First-principles data

1. Ti3VIn2 [P-3m1]: r2SCAN Ti 3d orbital occupancy per atom 2.9, Ti 3d-band center vs. E_F (occupied states) -1.47 eV, V 3d orbital occupancy per atom 3.8, V 3d-band center vs. E_F (occupied states) -1.61 eV, In 5s orbital occupancy per atom 1.2, In 5s-band center vs. E_F (occupied states) -6.39 eV
2. C19H15N3O3 [P-1]: r2SCAN+rVV10 C 2p orbital occupancy per atom 2.8, carbon 2p band centre (filled states only, valence band top at zero) -4.34 eV, H 1s orbital occupancy per atom 0.7, hydrogen 1s band centre (filled states only, valence band top at zero) -5.40 eV, O 2p orbital occupancy per atom 4.5, oxygen 2p band centre (filled states only, valence band top at zero) -2.98 eV
3. Rh2FeGa [P4/mmm]: r2SCAN Rh 4d orbital occupancy per atom 8.4, Rh 4d-band center vs. E_F (occupied states) -3.13 eV, Fe 3d orbital occupancy per atom 6.4, Fe 3d-band center vs. E_F (occupied states) -4.08 eV, Ga 4s orbital occupancy per atom 1.1, Ga 4s-band center vs. E_F (occupied states) -7.94 eV
4. W3CoB4 [Pmm2]: r2SCAN W 5d orbital occupancy per atom 4.9, W 5d-band center vs. E_F (occupied states) -4.14 eV, Co 3d orbital occupancy per atom 7.8, Co 3d-band center vs. E_F (occupied states) -2.16 eV, B 2p orbital occupancy per atom 2.6, B 2p-band center vs. E_F (occupied states) -5.83 eV
5. Pd6Sn2S [P-62m]: r2SCAN S 3p orbital occupancy per atom 4.4, S 3p-band center vs. E_F (occupied states) -5.49 eV
6. MgSc2I6 [C2/m]: r2SCAN+rVV10 Sc 3d orbital occupancy per atom 1.9, scandium 3d band centre (filled states only, valence band top at zero) -2.50 eV, I 5p orbital occupancy per atom 5.4, iodine 5p band centre (filled states only, valence band top at zero) -4.20 eV
7. Sc2ZrGa [P4/mmm]: r2SCAN Sc 3d orbital occupancy per atom 1.8, Sc 3d-band center vs. E_F (occupied states) -1.35 eV, Zr 4d orbital occupancy per atom 3.2, Zr 4d-band center vs. E_F (occupied states) -1.49 eV, Ga 4s orbital occupancy per atom 1.2, Ga 4s-band center vs. E_F (occupied states) -6.62 eV
8. YAg3Ga [Pmmn]: r2SCAN Ga 4p orbital occupancy per atom 2.7, Ga 4p-band center vs. E_F (occupied states) -2.74 eV
9. MnSiF6·6H2O [P-3]: r2SCAN+U+rVV10 Mn 3d orbital occupancy per atom 5.2, manganese 3d band centre (filled states only, valence band top at zero) -1.68 eV, H 1s orbital occupancy per atom 0.3, hydrogen 1s band centre (filled states only, valence band top at zero) -8.27 eV, Si 3p orbital occupancy per atom 0.6, silicon 3p band centre (filled states only, valence band top at zero) -7.29 eV
10. Ba2Cu2SeSF2 [P4mm]: r2SCAN Ba 5p orbital occupancy per atom 5.9, barium 5p band centre (filled states only, valence band top at zero) -12.99 eV, Cu 3d orbital occupancy per atom 9.8, copper 3d band centre (filled states only, valence band top at zero) -1.90 eV, Se 4p orbital occupancy per atom 5.1, selenium 4p band centre (filled states only, valence band top at zero) -3.27 eV
11. Ni8Zn2In [C2/m]: r2SCAN Ni 3d orbital occupancy per atom 8.9, Ni 3d-band center vs. E_F (occupied states) -1.83 eV, Zn 3d orbital occupancy per atom 10, Zn 3d-band center vs. E_F (occupied states) -7.40 eV, In 5s orbital occupancy per atom 1.3, In 5s-band center vs. E_F (occupied states) -7.01 eV
12. Ba2MgPt3Ga4 [P-4m2]: r2SCAN Ba 5p orbital occupancy per atom 5.9, Ba 5p-band center vs. E_F (occupied states) -13.28 eV, Pt 5d orbital occupancy per atom 9.1, Pt 5d-band center vs. E_F (occupied states) -3.23 eV, Ga 4s orbital occupancy per atom 1.4, Ga 4s-band center vs. E_F (occupied states) -6.26 eV